DFT results

Te$_{2}$SO$_{3}$ (P2$_{1}$, #4)
functional: r2SCAN+rVV10
atomic volume: 19.1 Å³ per atom

Al$_{3}$RuCr (Cmcm, #63)
functional: DFT (r2SCAN)
mass density: 5.58 g cm⁻³
energy relative to competing phases: 81 meV atom⁻¹
cohesive energy of the solid: 4.59 eV per atom
density of states at the Fermi energy: 0.17 per eV per atom

CoFeP (2 1 0) surface (Pnma, #62)
functional: DFT (r2SCAN)
surface energy σ: 1.65 J/m^2

AuVCl6 (P21/c)
functional: r2SCAN+U+rVV10
mass density: 3.91 g cm⁻³
energy relative to competing phases: 9 meV atom⁻¹

NiCuO$_{3}$ (11-20) surface (R-3, #148)
functional: DFT (r2SCAN)
WF: 6.44 eV

Na$_{7}$K$_{2}$Sb$_{3}$ (P-3m1, #164), light: sun, lifetime: 1, gap: HSE06, bands: semilocal
functional: AMSET (on r2SCAN's bands)
electron mobility in the cell: 148.5 cm²/Vs
μ$_{p}$ in the cell: 10.9 cm²/Vs

VO$_{2}$ (I4$_{1}$/amd, #141)
functional: r2SCAN+U
largest atom-resolved magnetic moment: 0.88 μB
magnetization: 0.35 T
energy change from FM to the most stable non-FM ordering: 14.4 meV per magnetic atom

ZrLaO$_{2}$ (C2/m, #12)
functional: DFT (r2SCAN)
mass density: 6.98 g cm⁻³
energy relative to competing phases: 80 meV atom⁻¹
cohesive energy of the solid: 6.80 eV per atom
density of states at the Fermi energy: 0.29 per eV per atom